Computed values

transition-state theory on r2SCAN+rVV10 (no better than guessing on published processes) run on clean TiN(100) versus NH2/NH-terminated amorphous Si3N4 (4.3 and 4.3 nm⁻², respectively), initial uptake of (2,4-dimethylpentadienyl)(ethylcyclopentadienyl)ruthenium after the inhibitor aniline (100 Pa; a full layer wherever it stays), precursor at 10 Pa (remark: this method missed its lab check on sticking probabilities; first steps on ideal surfaces, not a film's selectivity; one patch of a glass that a learned potential made; the slab has a lower form; this approach missed its lab check on selectivity; uptake on Si3N4 may be too low; uptake on TiN(100) is rough) finished: log₁₀(r(TiN(100))/r(Si3N4)), T = 250 °C = -38.2, log₁₀(r(TiN(100))/r(Si3N4)), T = 350 °C = -33.0